Simulation summary

With HSE06, we obtain for F on O's site in amorphous In-Ga-Zn oxide (In:Ga:Zn = 3:1:2) (at an O site originally bonded to Zn at 1.94 Å, Ga at 1.95 Å, Zn at 2.06 Å, In at 2.24 Å, Fermi level at the conduction band minimum, against ½F2 and ½O2) (remark: a learned potential made the glass; not checked against measurements; one site in one model; may include the glass's own relaxation; includes a lasting rearrangement of the glass) an E^f (q = +1) of -1.42 eV.
With RPBE//rev-vdW-DF2, we obtain for the adsorbed Si(CH3)2(OC(CH3)(CHC(CH3)(O))) species on the (111) facet of Cu (remark: the same calculation in rev-vdW-DF2 missed its lab check) a formation energy relative to CH4(g), H2O(g), SiH4(g) and H2(g) of 7.43 eV.
Calculations on the NH2NH adsorbate on Ir(211) precovered with acetylacetonate (acac) at an areal density of 1.6 nm⁻² (1.82 nm² cell, acac: acetylacetonate) with RPBE//rev-vdW-DF2 (remark: the same calculation in rev-vdW-DF2 missed its lab check on clean surfaces; the layer rearranges into a higher form than its reference, and a lower one may exist; the layer has a lower arrangement that the search missed; the search may have missed a lower arrangement of the layer) yield an E_f (vs. NH3(g), H2(g)) of 0.79 eV.
Calculations on interstitial H near the interface of nitrided SiO2 on Si(110) (a-SiO2 at 0.5 Å from interface 1, q = +1 with 1 bonded N, q = -1 with 1 bonded Si, Fermi level at E_V(Si), against gas-phase H2 molecules) with r²SCAN (remark: one site in one model; the H stays a proton, with its electrons on the stack's own atoms; not checked against measurements) yield a defect formation energy E_f for q = 0 of 1.19 eV.
Calculations on N substituting for O near the a-HfO2/a-InGaZn4O7 interface (2.9 Å into the amorphous InGaZn4O7 from interface 2, at a site bonded to 1 Ga + 3 Zn, Fermi level at the VBM of amorphous InGaZn4O7, against N2 molecules and O2 molecules) with r²SCAN (remark: one site in one model; not checked against measurements) yield a defect formation energy E_f for q = 0 of 4.66 eV and a defect formation energy E_f for q = -1 of 5.66 eV.
Calculations on a-La2O3/a-HfO2 interface with a nearby oxygen vacancy (distance to interface 1 = 2.3 Å, in a-HfO2, Hf coordination number 3, E_F − E_VBM(a-La2O3) = 0, μ from the O2 molecule) with r²SCAN (remark: one site in one model; not checked against measurements) yield a defect formation energy E_f for q = +1 of 2.96 eV and a defect formation energy E_f for q = 0 of 5.88 eV.
With HSE06, we obtain for interstitial O near the Al2O3/GaN(0001) interface (2.2 Å into the GaN from interface 1, the Ga face, (0001), of GaN against Al2O3, bonded to 4 Ga at charge +2, bonded to 3 Ga at charge -2, Fermi level at the VBM of GaN, against O2 molecules) (remark: one site in one model; includes a wider rearrangement of the stack; the defect moves or rebonds away from this site; not checked against measurements) a defect formation energy E_f for q = +2 of -1.53 eV.
Calculations on interstitial Cl in amorphous In-Ga oxide (In:Ga = 2:1) (at a site where it rests at charge -1 as a chloride ion, with Cl bonded to In at 2.49 Å, In at 2.86 Å, Fermi level at the conduction band minimum, against ½Cl2) with HSE06 (relaxed in HSE06) (remark: a learned potential made the glass; not checked against measurements; one site in one model; the glass itself moved as HSE06 relaxed it) yield an E^f (q = -1) of -0.45 eV.
Calculations on a Ga-site vacancy near the interface of Al2O3 on GaAs(001) terminated by Ga (3.2 Å into the GaAs from interface 1, the upper cation-terminated (001) face of GaAs against Al2O3, at a site bonded to 4 As, Fermi level at the VBM of GaAs, against α-Ga) with r²SCAN (remark: one site in one model; includes a wider rearrangement of the stack; not checked against measurements) yield a defect formation energy E_f for q = -1 of 3.21 eV.
Calculations on adsorbed cyclo-CH(SiI2)CHCHCHCH on the Si-terminated (210) surface of HfSi (indexed with b < c < a) with rev-vdW-DF2 (remark: this method missed its lab check) yield a formation energy relative to HI(g), SiH4(g), CH4(g) and H2(g) of 1.55 eV.
With optB88-vdW//rev-vdW-DF2, we obtain for SiH3SiH2* on Ni/Si-terminated NiSi(111) bearing 0.6 pre-adsorbed 1,4-diisopropyl-1,4-diazabutadiene (iPr-dad) molecules per nm² (1.54 nm² cell, iPr-dad: 1,4-diisopropyl-1,4-diazabutadiene) (remark: the same calculation in rev-vdW-DF2 missed its lab check on clean surfaces) an E_f (vs. SiH4(g), H2(g)) of -1.09 eV.
With HSE06, we obtain for the N_O defect in a-Ga-Zn-O (Ga/Zn = 1/1) (at an O site with original bond lengths of 1.86 and 1.87 Å (Ga–O) and 1.93 Å (Zn–O), E_F at the CBM, relative to ½N2 and ½O2) (remark: a learned potential made the glass; not checked against measurements, and a related check on crystals missed; one site in one model) an E^f (q = +1) of 6.68 eV and an E^f (q = -1) of 3.29 eV.
With rev-vdW-DF2, we obtain for Al atom adsorbed on Ru(0001) at an Al precoverage of 13.2 nm⁻² (cell cross-section 1.59 nm^2) (remark: this method missed its lab check on clean surfaces; the surface itself rearranges; the search may have missed a lower arrangement of the layer) a formation energy referenced to solid Al of -0.64 eV.
With HSE06, we obtain for the F_O defect in a-In-Ga-O (In/Ga = 1/5) (O site with original O–Ga bond lengths of 1.89, 1.93, 2.06 and 2.28 Å, E_F at the CBM, referenced to ½F2 and ½O2) (remark: a learned potential made the glass; not checked against measurements; one site in one model; includes a lasting rearrangement of the glass) an E^f (q = +1) of -1.06 eV.
With HSE06, we obtain for a Ga vacancy near the interface of pseudomorphic Al0.5Ga0.5N on GaN(0001) (3.6 Å into the GaN from interface 1, the Ga face, (0001), of GaN against Al0.5Ga0.5N, at a site bonded to 4 N, Fermi level at the VBM of GaN, against α-Ga) (remark: one site in one model; the defect moves or rebonds away from this site; a hybrid's energy for a metal is a doubtful reference; not checked against measurements) a defect formation energy E_f for q = +3 of 5.27 eV and a defect formation energy E_f for q = +2 of 6.20 eV.
With HISS, we obtain for a-ZrO2/a-Al2O3 interface with a nearby oxygen vacancy (0.1 Å from interface 1 in a-Al2O3, coordinated by 2 Al and 1 Zr, E_F at the a-ZrO2 VBM, chemical potential referenced to O2 molecules) (remark: one site in one model; includes a wider rearrangement of the stack; not converged with the cell's size; a lower structure may be missing; not checked against measurements) a defect formation energy E_f for q = +2 of -2.55 eV.
Calculations on Hf replacing Si near the interface of HfO2 on Si(001) (2.7 Å into the Si from interface 2, the lower (001) face of Si against HfO2, at a site bonded to 4 Si, Fermi level at the VBM of Si, against hcp Hf and Si) with HSE06 (remark: one site in one model; a hybrid's energy for a metal is a doubtful reference; not checked against measurements) yield a defect formation energy E_f for q = -1 of 3.40 eV.
With RPBE//rev-vdW-DF2, we obtain for Mo(NH3)P(PF3) bound to the (001) face of β-Mo2N terminated by both molybdenum and nitrogen (remark: the same calculation in rev-vdW-DF2 missed its lab check; some starts fell apart, so it may be short-lived) an energy of formation from Mo(s), HF(g), PH3(g), NH3(g) and H2(g) of -2.92 eV.
With rev-vdW-DF2, we obtain for CHCHCCO on Rh(100) (remark: this method missed its lab check) an energy of formation from CH4(g), H2O(g) and H2(g) of 4.13 eV.
With HSE06, we obtain for an O vacancy near an interface of the HfO2/SiO2/Si(001) stack (3.6 Å into the amorphous HfO2 from interface 3, the second interface of SiO2 with HfO2, at a site bonded to 3 Hf, Fermi level at the VBM of Si, against O2 molecules) (remark: one site in one model; not converged with the cell's size; a lower structure may be missing; not checked against measurements) a defect formation energy E_f for q = +2 of 5.18 eV.
With HSE06+D3(BJ), we obtain for interstitial H near the interface of amorphous Al2O3 on SnO(001) (0.0 Å into the SnO from interface 1, bonded to 1 O at charge +1, bonded to 1 Sn at charge -1, Fermi level at the VBM of SnO, against H2 molecules) (remark: one site in one model; includes a wider rearrangement of the stack; the H stays a proton, with its electrons on the stack's own atoms; not checked against measurements) a defect formation energy E_f for q = 0 of 0.94 eV.
Calculations on O interstitial in an amorphous Ga-Zn mixed oxide (Ga:Zn = 1:2 by moles of metal) (where the defect of charge 0 is a peroxide species, first O coordinated to Ga at 1.86 Å and Zn at 2.09 Å, second to Zn at 1.91 and 2.12 Å, E_F at the bottom of the conduction band, with respect to 1/2 O2) with HISS (remark: a learned potential made the glass; not checked against measurements, and a related check on crystals missed; a single hole may be bound too weakly; one site in one model; includes a lasting rearrangement of the glass; a lower form of another sort isn't counted) yield an E^f (q = -1) of -0.17 eV.
With optB88-vdW//rev-vdW-DF2, we obtain for AlCl3F* on Al-terminated D0₂₃ (tI16) ZrAl3(110) (remark: the same calculation in rev-vdW-DF2 missed its lab check; some starts fell apart, so it may be short-lived) a formation energy taking Al(s), HCl(g), HF(g) and H2(g) as the reference states of -7.29 eV.
With RPBE//rev-vdW-DF2, we obtain for atomic Ru adsorbed on Ru/Si-terminated CsCl-type RuSi(110) precovered with 14.4 Si per nm² (cell cross-section 0.97 nm^2) (remark: the same calculation in rev-vdW-DF2 missed its lab check on clean surfaces) a formation energy referenced to solid Ru of -0.52 eV and an adsorption energy penalty vs. the clean surface (positive = weaker binding) of -2.15 eV.
Calculations on HCOO on the (110) surface of molybdenum precovered with 1.7 (CH3)3CN species per nm² (cell cross-section 1.75 nm^2) with RPBE//rev-vdW-DF2 (remark: the same calculation in rev-vdW-DF2 missed its lab check on clean surfaces) yield an energy of formation from H2O(g), CH4(g) and H2(g) of 0.88 eV.
Calculations on an O vacancy near the interface of monoclinic-phase ZrO2(001) on an amorphous SiO2 layer (6.2 Å into the amorphous SiO2 from interface 2, at a site bonded to 2 Si, Fermi level at the VBM of monoclinic ZrO2, against O2 molecules) with r²SCAN (remark: one site in one model; includes a wider rearrangement of the stack; not converged with the cell's size; not checked against measurements) yield a defect formation energy E_f for q = +2 of 1.73 eV.
With rev-vdW-DF2, we obtain for Ni(CH2CHCH2)(ads) on NiAl(100) with Al termination (remark: this method missed its lab check) a formation energy relative to Ni(s), CH4(g) and H2(g) of 1.16 eV.
With r²SCAN+rVV10//rev-vdW-DF2, we obtain for atomic H on Si-terminated NbSi2(10-12) with 9.8 H per nm² preadsorbed (cell cross-section 1.53 nm^2) (remark: the same calculation in rev-vdW-DF2 missed its lab check on clean surfaces) a H2(g)-referenced formation energy of -0.32 eV and an adsorption energy penalty vs. the clean surface (positive = weaker binding) of 0.22 eV.
Calculations on N substituting for O near the a-HfO2/a-InGa3Zn2O8 interface (6.4 Å into the amorphous InGa3Zn2O8 from interface 1, at a site bonded to 2 Ga + 1 In, Fermi level at the VBM of amorphous InGa3Zn2O8, against N2 molecules and O2 molecules) with r²SCAN (remark: one site in one model; not checked against measurements) yield a defect formation energy E_f for q = +1 of 3.79 eV, a defect formation energy E_f for q = 0 of 4.34 eV and a defect formation energy E_f for q = -1 of 5.32 eV.
With RPBE//rev-vdW-DF2, we obtain for SiH2I adsorbed on Si-terminated tetragonal WSi2(112) precovered with 14.5 Si per nm² (1.24 nm² cell) (remark: the same calculation in rev-vdW-DF2 missed its lab check on clean surfaces; an adsorbed state may be short-lived; the search may have missed a lower arrangement of the layer) an energy of formation from SiH4(g), HI(g) and H2(g) of -1.03 eV.
Calculations on P_In defect near the interface between Al2O3 and In-terminated InP(001) (8.6 Å into the InP from interface 2, the lower cation-terminated (001) face of InP against Al2O3, at a site bonded to 4 P, Fermi level at the VBM of InP, against black P and tetragonal In) with HSE06 (remark: one site in one model; a hybrid's energy for a metal is a doubtful reference; not checked against measurements) yield a defect formation energy E_f for q = +1 of 1.77 eV, a defect formation energy E_f for q = 0 of 2.82 eV and a defect formation energy E_f for q = -1 of 4.53 eV.
Calculations on V_Si near the interface of SiO2 on the polar faces of 4H-SiC, model 3 (0.6 Å into the 4H-SiC from interface 1, the Si face, (0001), of 4H-SiC against SiO2, at a site bonded to 3 C + 1 O, Fermi level at the VBM of 4H-SiC, against Si) with HISS (remark: one site in one model; the defect moves or rebonds away from this site; includes a wider rearrangement of the stack; not checked against measurements) yield a defect formation energy E_f for q = 0 of 7.52 eV.